DFT results

compound	space group	system	theory	remark	result
KAu2PO4	I-42m	-	r2SCAN	-	R(589 nm) 14.51 %; refractive index at a wavelength of 589 nm 2.182; extinction coefficient at 589 nm 0.291; refractive index at a wavelength of 193 nm 2.034; extinction coefficient at 193 nm 0.781
AgGaCl4	P-1	-	PBEsol+D3(BJ)	-	calculated minimum direct band gap 2.833 eV
triclinic C<sub>2</sub>H<sub>7</sub>N<sub>3</sub>S<sub>2</sub>	P-1	-	r2SCAN+D3(BJ)	-	cell volume per atom 9.6 Å³ per atom
monoclinic Ca<sub>2</sub>Al<sub>3</sub>GaTe<sub>8</sub>	C2	-	r2SCAN	-	ρ 4.292 g cm⁻³; mean nearest-neighbour distance 2.695 Å; unit cell dimension a 10.05 Å; length of lattice vector b 9.599 Å; c-axis length 10.04 Å; β (conventional cell) 90.01 deg
tetragonal CdSc<sub>2</sub>CSn	P4/mmm	-	PBEsol	-	lowest optical-branch frequency at the BZ center (negative for an imaginary mode) 68.81 cm⁻¹
Mo2GaSi	P63/mmc	-	PET-OMAD-S (machine-learned potential)	-	elastic constant C<sub>44</sub> 161.5 GPa; isotropic Poisson ratio (VRH) 0.313; polycrystalline longitudinal elastic wave velocity v<sub>l</sub> 5.997 km s⁻¹; v<sub>t</sub> (polycrystal) 3.132 km s⁻¹; Θ<sub>D</sub> (elastic) 415.8 K
monoclinic Nb<sub>2</sub>Mo<sub>5</sub>	C2/m	-	r2SCAN-L	-	D(E) averaged from about 0.2 eV below to about 0.2 eV above E<sub>F</sub> 0.525 states/eV per atom
tetragonal CaTiO3	I4/mcm	+0.75% uniaxial strain along [110]	HSE06	doubtful	directionally averaged hole effective mass (harmonic mean) 1.743 m_0
orthorhombic Cs<sub>4</sub>AuH<sub>3</sub>	Fmmm	-	MS0	doubtful: it includes the strain energy of another functional's geometry	ΔH<sub>f</sub> -0.24 eV per atom
monoclinic CoIn	C2/m	-	AM05	-	D(E) averaged from about 0.2 eV below to about 0.2 eV above E<sub>F</sub> 1.024 states/eV per atom; spin polarization near the Fermi level -56.58 %; largest atomic spin magnetic moment 1.267 μ_B
rhombohedral InB<sub>4</sub>P<sub>5</sub>	R3m	-	PET-MAD-S 1.6 (machine-learned potential)	-	cell volume per atom 14.4 Å³ per atom
tetragonal Ag<sub>5</sub>In<sub>2</sub>Sn	I4/mmm	-	r2SCAN	-	cell volume per atom 19.8 Å³ per atom
rhombohedral Bi<sub>2</sub>Sb<sub>2</sub>STe<sub>5</sub>	R3m	uniaxial [11-20] strain of -1%	rev-vdW-DF2	-	cell volume per atom 32.0 Å³ per atom
tetragonal U<sub>2</sub>RuGa<sub>8</sub>	P4/mmm	uniaxially strained by +2.4% along [001], zero transverse strain	PBEsol	not the ground state; doubtful	largest atomic spin magnetic moment 1.654 μ_B
monoclinic ZrTaV<sub>4</sub>	Cm	-	PET-OMAD-S (machine-learned potential)	-	cell volume per atom 15.2 Å³ per atom
monoclinic Pb<sub>2</sub>Ti<sub>3</sub>O<sub>8</sub>	C2/m	-	LDA	-	calculated VBM–CBM gap 1.60 eV
tetragonal Ta<sub>4</sub>OsFe<sub>3</sub>	P4/mmm	-	r2SCAN+rVV10	-	magnetization M 0.47 μB/atom
orthorhombic Ta<sub>11</sub>Mo	Immm	-	r2SCAN	-	ρ 16.20 g cm⁻³; mean nearest-neighbour distance 2.819 Å; unit cell dimension a 4.643 Å; length of lattice vector b 6.588 Å; c-axis length 13.98 Å; average distance from the Ta site to the atoms in its nearest-neighbour shell 2.946 Å
triclinic C<sub>6</sub>H<sub>12</sub>O<sub>6</sub>Re<sub>2</sub>S<sub>2</sub>	P-1	pressurized to 2 GPa	LDA	-	calculated minimum direct band gap 1.945 eV
Al4B3P3As4	R3m	+0.75% uniaxial strain along [0001]	HSE06	-	calculated VBM–CBM gap 1.16 eV
Ni7Ir	P4/mmm	-	PBEsol	-	lowest optical-branch frequency at the BZ center (negative for an imaginary mode) -107.9 cm⁻¹
tetragonal VW<sub>7</sub>	P4/mmm	-	PBEsol	-	elastic constant C<sub>33</sub> 533.5 GPa; elastic constant C<sub>44</sub> 138.5 GPa; isotropic Poisson ratio (VRH) 0.295; polycrystalline longitudinal elastic wave velocity v<sub>l</sub> 5.288 km s⁻¹; v<sub>t</sub> (polycrystal) 2.853 km s⁻¹; Θ<sub>D</sub> (elastic) 381.6 K
D019 MoIr<sub>3</sub>	-	uniaxial [1-100] strain of -1.5%	PBEsol+DMFT	-	maximum long-time d-shell magnetic moment in the paramagnetic phase 0.090 μ_B; maximum instantaneous local moment of a d shell 1.757 μ_B; quasiparticle mass renormalization 1.033
triclinic Li<sub>7</sub>Al	P-1	-	PBEsol	-	Θ<sub>D</sub> (elastic) 438.1 K
Sc3Y2Al2N7	R3m	-	vdW-DF2	-	calculated minimum direct band gap 1.138 eV
trigonal CaZn<sub>2</sub>O<sub>3</sub>	P3m1	-	LDA	doubtful	directionally averaged hole effective mass (harmonic mean) 1.167 m_0
monoclinic Al<sub>3</sub>BNP<sub>3</sub>	Cm	-1% (010) biaxial strain	r2SCAN	-	cell volume per atom 15.4 Å³ per atom
rock-salt yttrium(III) nitride	Fm-3m	-	MACE-MPA-0+D3(BJ) (machine-learned potential)	without LO-TO splitting	highest optical phonon frequency at Γ 220 cm⁻¹
monoclinic HfTi<sub>3</sub>Si<sub>2</sub>Ge<sub>2</sub>	Pm	uniaxial [001] strain of +0.5%	PET-MAD-S 1.6 (machine-learned potential)	-	cell volume per atom 16.0 Å³ per atom
rhombohedral Zn<sub>6</sub>Sn	R-3m	-	r2SCAN	-	calculated VBM–CBM gap 0.00 eV
rhombohedral MgB<sub>2</sub>GeO<sub>6</sub>	R-3	pressurized to 4 GPa	HSE06+BSE	-	ground-state direct-exciton binding energy 0.876 eV; lowest dipole-allowed exciton energy 6.173 eV; strong optical absorption onset E<sub>onset</sub> at 10 μm⁻¹ 6.045 eV; R(589 nm) 8.631 %; refractive index at a wavelength of 589 nm 1.832
rhombohedral CaReF<sub>6</sub>	R-3m	-	TM	-	cell volume per atom 12.5 Å³ per atom